Simulation summary

We ran r2SCAN on magnesium palladium antimonide (MgPd$_3$Sb$_2$) (C2/m) and found that its shortest Pd–Sb bond length is 2.60 angstrom and its shortest Mg–Pd bond length is 2.62 angstrom.
When BaBi$_4$O$_6$Cl$_2$ (I4/mmm) is calculated with r2SCAN+rVV10, the shortest Bi–O bond length is 2.18 angstrom, the shortest Ba–O bond length is 2.70 angstrom and the shortest Bi–Cl bond length is 3.10 angstrom.
When Sc2CuZn (P4/mmm) is calculated with r2SCAN, the shortest Sc–Cu bond length is 2.81 angstrom and the shortest Sc–Zn bond length is 2.88 angstrom.
When vanadium rhodium germanide (V$_5$RhGe$_2$) (P$\bar{4}$m2) is calculated with r2SCAN, the distance between nearest vanadium atoms is 2.34 angstrom, the shortest V–Rh bond length is 2.39 angstrom and the shortest V–Ge bond length is 2.63 angstrom.
We ran r2SCAN+rVV10 on C6H12N10O3 (P-1) and found that its shortest H–O bond length is 0.98 angstrom, its shortest H–N bond length is 1.01 angstrom, its shortest C–H bond length is 1.08 angstrom, its shortest C–O bond length is 1.23 angstrom, its distance between nearest nitrogen atoms is 1.29 angstrom and its shortest C–N bond length is 1.32 angstrom.
We ran r2SCAN on barium zinc gallium germanide (BaZnGaGe$_2$) (I$\bar{4}$m2) and found that its distance between nearest germanium atoms is 2.58 angstrom, its shortest Ga–Ge bond length is 2.66 angstrom, its shortest Zn–Ge bond length is 2.66 angstrom and its shortest Ba–Zn bond length is 3.45 angstrom.
When C$_8$H$_{12}$O$_6$P$_2$ (P2$_1$/c) is calculated with r2SCAN+rVV10, the shortest H–O bond length is 1.01 angstrom, the shortest C–H bond length is 1.08 angstrom, the distance between nearest carbon atoms is 1.39 angstrom and the shortest P–O bond length is 1.50 angstrom.
We ran r2SCAN on Sc3Co2Ga (P4/mmm) and found that its shortest Sc–Co bond length is 2.70 angstrom and its shortest Sc–Ga bond length is 2.89 angstrom.
We ran r2SCAN+rVV10 on osmium heptafluoride (P$\bar{1}$) and found that its shortest Os–F bond length is 1.83 angstrom.
We ran r2SCAN+rVV10 on rubidium yttrium beryllium telluride (RbYBeTe$_3$) (Cmcm) and found that its shortest Be–Te bond length is 2.47 angstrom, its shortest Y–Te bond length is 3.03 angstrom and its shortest Rb–Te bond length is 3.64 angstrom.
We ran r2SCAN on Ca$_4$RuGa intermetallic (C2/c) and found that its distance between nearest ruthenium atoms is 2.68 angstrom, its shortest Ca–Ru bond length is 2.97 angstrom and its shortest Ca–Ga bond length is 3.17 angstrom.
We ran r2SCAN on Ti$_4$Ni$_3$Zn$_2$ intermetallic (C2/m) and found that its distance between nearest nickel atoms is 2.47 angstrom, its shortest Ti–Ni bond length is 2.48 angstrom and its shortest Ni–Zn bond length is 2.49 angstrom.
We ran r2SCAN on Hf$_2$CS (R3m) and found that its shortest Hf–C bond length is 2.25 angstrom and its shortest Hf–S bond length is 2.65 angstrom.
We ran r2SCAN+rVV10 on rubidium lutetium magnesium sulfide (RbLuMgS$_3$) (Cmcm) and found that its shortest Mg–S bond length is 2.38 angstrom, its shortest Lu–S bond length is 2.71 angstrom and its shortest Rb–S bond length is 3.34 angstrom.
When thallium calcium protactinium sulfide (Tl$_2$CaPaS$_4$) (P2/m) is calculated with r2SCAN+rVV10, the shortest Pa–S bond length is 2.68 angstrom, the shortest Ca–S bond length is 2.82 angstrom and the shortest Tl–S bond length is 3.17 angstrom.
We ran r2SCAN on MgIn$_{14}$Sn intermetallic (Amm2) and found that its shortest In–Sn bond length is 3.23 angstrom, its distance between nearest indium atoms is 3.25 angstrom and its shortest Mg–Sn bond length is 3.28 angstrom.